According to r2SCAN+U+rVV10, Rb3V2Br9 (P63/mmc, No. 194) has a frequency of the highest phonon mode of 299 1/cm, a frequency of the uppermost LO branch as q → 0 of 299 1/cm, a mean phonon frequency of 109 1/cm, a first-moment Debye temperature of 208 K, a widest gap in the phonon density of states of 60 1/cm and a zero-point energy of 20.2 meV atom⁻¹.
According to DFT (r2SCAN), Li4MoO5 (P-1, No. 2) has a frequency of the highest phonon mode of 861 1/cm, a frequency of the uppermost LO branch as q → 0 of 861 1/cm, a mean phonon frequency of 390 1/cm, a first-moment Debye temperature of 748 K, a widest gap in the phonon density of states of 0 1/cm and a zero-point energy of 72.6 meV atom⁻¹.
According to DFT (r2SCAN), KYO2 (R-3m, No. 166) has a frequency of the highest phonon mode of 543 1/cm, a frequency of the uppermost LO branch as q → 0 of 543 1/cm, a mean phonon frequency of 264 1/cm, a first-moment Debye temperature of 507 K, a widest gap in the phonon density of states of 0 1/cm and a zero-point energy of 49.2 meV atom⁻¹.
According to r2SCAN+U, BaBi3Fe3TiO12 (R3) has a frequency of the highest phonon mode of 771 1/cm, a frequency of the uppermost LO branch as q → 0 of 770 1/cm, a mean phonon frequency of 303 1/cm, a first-moment Debye temperature of 582 K, a widest gap in the phonon density of states of 34 1/cm and a zero-point energy of 56.4 meV atom⁻¹.
At the DFT (r2SCAN) level, AgScSnS4 (Imma, No. 74) shows a frequency of the highest phonon mode of 369 1/cm, a frequency of the uppermost LO branch as q → 0 of 363 1/cm, a mean phonon frequency of 196 1/cm, a first-moment Debye temperature of 377 K, a widest gap in the phonon density of states of 0 1/cm and a zero-point energy of 36.5 meV atom⁻¹.
According to DFT (r2SCAN), hexagonal dysprosium trihydroxide (P63/m, No. 176) has a frequency of the highest phonon mode of 3803 1/cm, a frequency of the uppermost LO branch as q → 0 of 3803 1/cm, a mean phonon frequency of 883 1/cm, a first-moment Debye temperature of 1694 K, a widest gap in the phonon density of states of 2945 1/cm and a zero-point energy of 164.2 meV atom⁻¹.
According to r2SCAN+rVV10, Ca3Sn2S7 (P63, No. 173) has a frequency of the highest phonon mode of 397 1/cm, a frequency of the uppermost LO branch as q → 0 of 397 1/cm, a mean phonon frequency of 199 1/cm, a first-moment Debye temperature of 382 K, a widest gap in the phonon density of states of 14 1/cm and a zero-point energy of 37.0 meV atom⁻¹.
At the r2SCAN+U level, iron(III) arsenate (Imma, No. 74) shows a frequency of the highest phonon mode of 976 1/cm, a frequency of the uppermost LO branch as q → 0 of 974 1/cm, a mean phonon frequency of 406 1/cm, a first-moment Debye temperature of 779 K, a widest gap in the phonon density of states of 70 1/cm and a zero-point energy of 75.5 meV atom⁻¹.
At the r2SCAN+rVV10 level, ScI3 (R-3) shows a frequency of the highest phonon mode of 274 1/cm, a frequency of the uppermost LO branch as q → 0 of 274 1/cm, a mean phonon frequency of 108 1/cm, a first-moment Debye temperature of 208 K, a widest gap in the phonon density of states of 38 1/cm and a zero-point energy of 20.2 meV atom⁻¹.
According to DFT (r2SCAN), Gd7YO12 (I212121, No. 24) has a frequency of the highest phonon mode of 587 1/cm, a frequency of the uppermost LO branch as q → 0 of 576 1/cm, a mean phonon frequency of 291 1/cm, a first-moment Debye temperature of 558 K, a widest gap in the phonon density of states of 36 1/cm and a zero-point energy of 54.1 meV atom⁻¹.
At the r2SCAN+U level, Tb2Co(SO4)2(TeO3)2 (P-1, No. 2) shows a frequency of the highest phonon mode of 1222 1/cm, a frequency of the uppermost LO branch as q → 0 of 1221 1/cm, a mean phonon frequency of 425 1/cm, a first-moment Debye temperature of 814 K, a widest gap in the phonon density of states of 208 1/cm and a zero-point energy of 79.0 meV atom⁻¹.
According to DFT (r2SCAN), Sr2CuCrO3S (P4/nmm, No. 129) has a frequency of the highest phonon mode of 717 1/cm, a frequency of the uppermost LO branch as q → 0 of 695 1/cm, a mean phonon frequency of 261 1/cm, a first-moment Debye temperature of 500 K, a widest gap in the phonon density of states of 40 1/cm and a zero-point energy of 48.5 meV atom⁻¹.